{"formula": "Ru(0001), with a quarter layer of O in hcp hollows (2×2)", "case": "C atom (bonded to H, 2 C and Hf; one of 5 alike) of intact adsorbed HfCp(NMe2)3, coverage 0.99 per nm²", "xc": "PBEsol ΔSCF on r2SCAN+rVV10 geometries", "remark": "not checked against measurements", "core-level C 1s binding-energy shift (relative to C bonded to H, 2 C and Hf in gaseous HfCp(NMe2)3, after adding the adsorbate-free surface's work function) [eV]": -0.10}